DFT results

At the DFT-PBEsol level, hexagonal NbB2 (+1% biaxial strain in the (11-20) plane) shows a resistivity at 300 K of 9.3 μΩ cm. Experiment gives unstrained NbB2 (P6/mmm) a resistivity of 12 μΩ cm (293 K).